Computed values

At the r2SCAN+D4 level, As<sub>S</sub> in AgAuS (P2<sub>1</sub>/m, #11) (1-in-12 replacement) shows an energy of substitution of 1.20 eV.
At the HSE06 hybrid DFT level, Sn<sub>P</sub> in Be<sub>2</sub>GeSiP<sub>4</sub> (I-4, #82) (1-in-16 replacement) (remark: doubtful: it includes the strain energy of another functional's geometry) shows an energy of substitution of 2.66 eV.
According to r2SCAN meta-GGA, Cd<sub>Ag</sub> in Au<sub>2</sub>AgSn (P4/mmm, #123) (1-in-8 replacement) has an energy of substitution of -0.17 eV.
According to WC, Hf<sub>Ca</sub> (3-fold site) in Ca<sub>5</sub>Au<sub>2</sub> (P-1, #2) (1-in-20 replacement) (remark: doubtful: it includes the strain energy of another functional's geometry) has an energy of substitution of 1.58 eV.
According to DFT-LDA, H substituting for O (site 2 of 6) in MgZnO2 (Pm) (1 in 16) (remark: doubtful: it includes the strain energy of another functional's geometry) has an energy of substitution of 5.78 eV.
According to AM05, Pt substituting for Nb in Nb (Im-3m) (1 in 32) (remark: doubtful: it includes the strain energy of another functional's geometry) has an energy of substitution of -1.77 eV.
At the r2SCAN+rVV10 level, In substituting for Si in HfWSi (Pnma) (1 in 8) (remark: doubtful: it includes the strain energy of another functional's geometry) shows an energy of substitution of 2.60 eV.
At the OFR2 level, W<sub>Ta</sub> in TaNb<sub>2</sub>Rh<sub>3</sub> (P4/mmm, #123) (1-in-4 replacement) (remark: doubtful: it includes the strain energy of another functional's geometry) shows an energy of substitution of 0.63 eV.
At the r2SCAN meta-GGA level, Ba<sub>Sr</sub> (site 3 of 3) in Sr<sub>3</sub>CaFe<sub>4</sub>O<sub>12</sub> (Amm2, #38) (1-in-6 replacement) (remark: doubtful: it includes the strain energy of another functional's geometry) shows an energy of substitution of 0.55 eV.
According to N12, Co substituting for Ag in Ag2MnSnS4 (I-42m) (1 in 8) (remark: doubtful: it includes the strain energy of another functional's geometry) has an energy of substitution of 0.64 eV.
At the HSE06 hybrid DFT level, Au<sub>Ag</sub> in AgTaS<sub>3</sub> (Cmcm, #63) (1-in-6 replacement) (remark: doubtful: it includes the strain energy of another functional's geometry) shows an energy of substitution of 0.32 eV.
According to WC, Se<sub>P</sub> in AlP (P4<sub>2</sub>/mnm, #136) (1-in-32 replacement) (remark: doubtful: it includes the strain energy of another functional's geometry) has an energy of substitution of 0.53 eV.